Calculated properties

crystal & symmetry & system & method & result \\
\hline
gaspéite (NiCO3) & - & Cu_Ni, 1 in 8 & PW91 & net spin moment of the cell 1 μB; largest spin moment on one atom 1.539 μB \\
NbTaPdS6 & Cm, monoclinic & - & rev-vdW-DF2 & volume 19.2 Å³/atom \\
Ge5Si(11-20) surface & P3m1, trigonal & 6.0 Å film, hydrogen-capped & PBEsol & ionization energy 4.64 eV \\
Cd2MgS2Se & P3m1, trigonal & - & PET-OMat-S (machine-learned potential) & volume 26.4 Å³/atom \\
ZnPd3 & P63/mmc, hexagonal & - & LDA & formation energy -0.30 eV/atom \\
pyrite-type SiP2 & Pa-3 & (001) surface, 11.4 Å film & MS2 & electron affinity 4.96 eV \\
MnP-type PdGe(010) surface & - & 3.6 Å film & PBEsol & work function 4.81 eV \\
AlGaSiO5 & Pc, monoclinic & - & r2SCAN & volume 11.2 Å³/atom \\
LuRbOS & R3m, rhombohedral & - & HSE06@PBE & calculated smallest direct gap 3.146 eV \\
ordered PtS0.25Se1.75 & - & atomically thin sheet & PBEsol & calculated widest gap near the Fermi level 1.373 eV; calculated gap between filled and empty levels 1.373 eV \\
Ta & Im-3m & neutral Ta interstitial, 32-atom cell, from the pure elements & PBE & formation energy 6.81 eV \\
TaTiSiGe(100) surface & Pmmn, orthorhombic & 7.2 Å film & r2SCAN & work function 4.02 eV \\